Calculated properties

DFT-HSE06 gives trigonal ordered Mg2Sn0.5Si0.5O4 [P3m1] (+2% [1-100] uniaxial strain) a calculated direct band gap of 4.767 eV.